Computed values

At the one-shot HSE06 on r2SCAN+rVV10 orbitals and geometries level, a free-standing HfO2 slab (parent phase: tetragonal P42/nmc, orientation: (110), cation layers: 6) (Miller indices referred to a 3.6 × 3.6 × 5.2 Å cell, 1 H2O adsorbed per 26 Å² surface cell on each side) (remark: this method missed its lab check; it may have no barrier to the lower form; sensitive to the arrangement of H; only metastable; the k-mesh can miss a band edge) shows an ionization energy from the bulk VBM at the surface with the higher vacuum level of 8.04 eV and an IP (bulk VBM, lower-vacuum-level side) of 8.02 eV. According to RPBE, a single Nb adatom on bare TiN(111), ending in Ti (remark: the same calculation in r2SCAN+rVV10 missed its lab check on barriers; the program warned about an electronic state; the slab's magnetism may be an artefact) has a lowest hopping diffusion barrier of 0.181 eV. At the ωB97M-V//ωB97X-D3(BJ) level, gaseous SiF3(acac) (name: (acetylacetonato)trifluorosilane) shows a C 2p AO contribution to the ionized MO (vertical ionization) of 63 %, an O 2p AO contribution to the ionized MO (vertical ionization) of 28 % and a root-mean-square (RMS) radius of the orbital from which the electron is removed in vertical ionization of 1.7 Å. At the PBEsol on rescaled r2SCAN geometries level, an unsupported 1.07-nm-thick nanosheet with (100) faces, made of copper in Fm-3m (slab of 6 atomic layers, ordered H adlayer (7.8 atoms/nm²) on the top surface, 300 K, transport along [001]) (remark: not checked against measurements) shows a ballistic conductance per unit width at E − E_F = -0.2 eV of 9.02 G₀/nm, a ballistic conductance per unit width at E − E_F = -0.1 eV of 9.08 G₀/nm, a ballistic conductance per unit width at E − E_F = +0.1 eV of 10.9 G₀/nm and a ballistic conductance per unit width at E − E_F = +0.2 eV of 10.8 G₀/nm. At the DFT (r2SCAN) level, polar orthorhombic (Pca21) ZrO2 with Lu on 12.5% of the cation sites and Ta on 12.5% of the cation sites (stress-free, one quasi-random Zr24Lu4Ta4O64 cell, uniform polarization reversal with oxygen crossing the cation planes, through Pbcm) (remark: not checked against measurements) shows a polarisation switching barrier of 142.1 meV per formula unit, a reaction energy of polarization switching, E_final − E_initial, without dopant rearrangement of -0.4 meV per formula unit and a c-axis spontaneous polarization, half the polarization change on switching of 68.3 μC/cm2. According to harmonic transition-state theory on r2SCAN+rVV10//rev-vdW-DF2, CH3NC* → CH2NC* + H* on Co/Si-terminated CoSi(100) (remark: the same calculation in rev-vdW-DF2 missed its lab check on barriers; the slab's lower magnetic state isn't used) has a decadic logarithm of the forward rate coefficient in s⁻¹ at 200 °C of 1.1, a decadic logarithm of the forward rate coefficient in s⁻¹ at 300 °C of 2.8, a decadic logarithm of the forward rate coefficient in s⁻¹ at 400 °C of 4.0 and a log10 k_b (s⁻¹ per site, unit coverages) at 300 °C of 8.5. According to RPA+rSE@PBEsol//r2SCAN+rVV10, H2O adsorbed on bare β-Ga2O3(010) (coverage 0.73 per nm², intact) (remark: the surface is metastable, as it has a lower form) has an adsorbate binding energy E_b (more negative = stronger binding) of -1.58 eV. At the r2SCAN+rVV10//rev-vdW-DF2 level, the reaction Ta(HBr)(NH2)Br* → Ta(NH2)Br* + HBr* on N-terminated ε-TaN(10-11) (remark: this method puts whole depositions too far uphill) shows a reaction energy relative to isolated adsorbed species, without coadsorbate interactions of -0.45 eV.